{"formula": "SrRuO5", "sg": "P21/c", "xc": "r2SCAN", "D_calc [g/cm³]": 4.22, "E_compound − E_competing phases [meV atom⁻¹]": 38, "cohesive energy per atom [eV atom⁻¹]": 4.70}